Computed values

crystal  symmetry  system  expt.  method  remark  result
Ga3As2Sb  #44  (010) face, 12.3 Å thick  -  DFT-PBEsol  -  avg. NN distance rNN 2.483 Å; film thickness measured between the outermost atomic centers 10.81 Å; smallest interatomic separation 2.455 Å
TiGeO4  #15  point defect Zr_Ti, 1 out of 4  -  DFT (r2SCAN)  -  a 6.708 Å; lattice parameter b 10.38 Å; cell parameter along the c axis 4.745 Å; mean distance between the dopant and its 8 nearest neighbours 2.187 Å; per-atom volume change ΔV/V0 2.662 %
Ga3In2Y3N8  #8  -  -  PET-OMAD-S (machine-learned potential)  -  formation energy per atom -0.65 eV/atom
GeSi9  Cm  neutral Ge-on-Si antisite (site 2 of 9), 30-atom cell, Ge-rich  -  vdW-DF2  doubtful: it includes the strain energy of another functional's geometry  defect formation enthalpy ΔHf 0.34 eV
In2CuIrSn2  R-3m  (11-20) surface, 6.7 Å film  -  DFT-PBE  doubtful: it includes the strain energy of another functional's geometry  specific surface energy 0.62 J/m²
WTaSe4  #187  neutral point defect Vac_Ta, 24-atom supercell, referenced to the pure elements  -  PBE+D3(BJ)  -  defect formation enthalpy ΔHf 3.97 eV
GaNiS2BrCl  -  2D sheet  -  DFT (r2SCAN)  doubtful  work function φ 5.79 eV
In6Se5S  #8  -  -  PET-OMat-S+D3(BJ) (machine-learned potential)  -  formation energy per atom -0.51 eV/atom
ReIrLi2O6  #148  -  -  hybrid DFT (HSE06)  -  calculated largest gap near EF 0.957 eV; calculated E_LUMO − E_HOMO 0.957 eV
SnHfS4  #164  point defect As_S (next to 3 Hf), 1 out of 16  -  PBE+D3(BJ)  -  a 3.642 Å; cell parameter along the c axis 11.34 Å; mean distance between the dopant and its 3 nearest neighbours 2.680 Å; per-atom volume change ΔV/V0 -1.464 %
diamond cubic Sn  -  (110) face, H-terminated 9.2 Å slab  -  DFT-PBE  -  EA 3.90 eV
Sc2O3  #12  point defect N_O (4-fold site), 1 out of 18  undoped Sc2O3 (Ia-3): band gap 6.0 eV (approximate)  DFT (r2SCAN)  -  calculated largest gap near EF 2.307 eV; calculated E_LUMO − E_HOMO 1.260 eV